Q: What does r2SCAN give for Cu3Sr2Ge (Fmmm, no. 69)?
A: The unscreened Drude ħω_p is 3.38 eV, the lowest of the three principal unscreened plasma energies is 1.11 eV, the lowest bulk plasmon energy is 11.49 eV, the plasmonic FOM (−Re ε/Im ε) at 633 nm is 0.82, the solar absorptivity of the opaque material is 39 % and the daylight transmission at 10 nm thickness is 40 %.

Q: What does r2SCAN give for Mn2La2C3 (C2/m, no. 12)?
A: The EFG tensor eigenvalue Vzz for La is -14.6 ×10²¹ V/m², the EFG asymmetry parameter η at the La site is 0.45, the modulus of the lanthanum nuclear quadrupole coupling e²Qq/h is 72.5 MHz, the highest La NQR frequency is 15.2 MHz, the EFG tensor eigenvalue Vzz for Mn is -2.02 ×10²¹ V/m² and the EFG asymmetry parameter η at the Mn site is 0.71.

Q: What does r2SCAN give for CuCoLa2 (P2_1/m, no. 11)?
A: The second-order elastic constant C11 is 47.5 GPa, the second-order elastic constant C12 is 39.4 GPa, the second-order elastic constant C13 is 36.5 GPa, the second-order elastic constant C22 is 69.8 GPa, the second-order elastic constant C23 is 31.1 GPa and the second-order elastic constant C33 is 59.5 GPa.

Task: estimate the r2SCAN result for Ag3MgSc2 (P4/mmm, no. 123).
Answer: number of electrons in occupied 3d states per Sc atom 1.9, occupied Sc 3d band centre relative to EF -1.79 eV, number of electrons in occupied 4d states per Ag atom 9.8 and occupied Ag 4d band centre relative to EF -5.35 eV

Task: estimate the r2SCAN+rVV10 result for AuPd2F11 (Ibam, no. 72) (remark: elastically unstable).
Answer: ρ 4.74 g/cc

Task: estimate the r2SCAN result for Tc2Y2O7 (Fd-3m, no. 227).
Answer: distance between the nearest technetium and oxygen atoms 2.01 angstrom and distance between the nearest yttrium and oxygen atoms 2.21 angstrom

Task: estimate the r2SCAN+rVV10 result for Bi4As3Se (Pm, no. 6).
Answer: bulk modulus K 47 GPa

Q: What does HSE06 give for BaCl2·2H2O (P2_1/c, no. 14)?
A: The calculated min. direct gap is 6.84 eV and the calculated band gap with SOC is 6.82 eV.

Task: estimate the r2SCAN result for Al2ZnRh4Ni (P4/mmm, no. 123).
Answer: EFG tensor eigenvalue Vzz for Ni 1.22 ×10²¹ V/m², EFG asymmetry parameter η at the Ni site 0.00, modulus of the nickel nuclear quadrupole coupling e²Qq/h 4.77 MHz, highest Ni NQR frequency 2.38 MHz, EFG tensor eigenvalue Vzz for Rh 1.20 ×10²¹ V/m² and EFG asymmetry parameter η at the Rh site 0.36

Task: estimate the r2SCAN result for RbCm(SO4)2 (P2/c, no. 13).
Answer: distance to the convex hull 0.0 meV atom⁻¹, cohesive energy (E_coh) 4.97 eV/atom, ρ 4.76 g/cc, net magnetisation 0.00 μB per formula unit and formation energy with SOC -2.196 eV/atom

Q: What does r2SCAN + SOC give for VMnLi2F6 (R3, no. 146)?
A: The magnetic anisotropy constant K is -0.018 MJ/m³, the anisotropy energy E_ani is -0.0061 meV per magnetic atom and the spin-only saturation magnetization μ₀M_s is 0.21 T.

Task: estimate the r2SCAN result for AuCoSe2 (P6_3/mmc, no. 194).
Answer: EFG tensor eigenvalue Vzz for Co 4.19 ×10²¹ V/m², EFG asymmetry parameter η at the Co site 0.00, modulus of the cobalt nuclear quadrupole coupling e²Qq/h 42.5 MHz, highest Co NQR frequency 9.12 MHz, EFG tensor eigenvalue Vzz for Se 9.93 ×10²¹ V/m² and EFG asymmetry parameter η at the Se site 0.00

Q: What does r2SCAN give for In2Zn2Sr3Ge4 (P-3m1, no. 164)?
A: The ratio of absorption cross-section to particle volume for a small sphere suspended in water at wavelengths of 400 to 700 nm is 11 μm²/μm³ and the ratio of absorption cross-section to particle volume for a small sphere suspended in water at wavelengths of 700 to 1350 nm is 1.7 μm²/μm³.

Task: estimate the r2SCAN result for Mn4GeSe8 (F-43m, no. 216).
Answer: distance between the nearest germanium and selenium atoms 2.48 angstrom and distance between the nearest manganese and selenium atoms 2.51 angstrom

Task: estimate the r2SCAN + SOC result for CdAs2 (P41212).
Answer: hole-band spin splitting 50 meV and conduction band spin-splitting energy 0.00 meV

Q: What does r2SCAN+rVV10 give for ReK2OCl5 (Pnma, no. 62)?
A: The hole effective mass along the b axis is 2.8 m_e and the hole effective mass along the a axis is 30 m_e.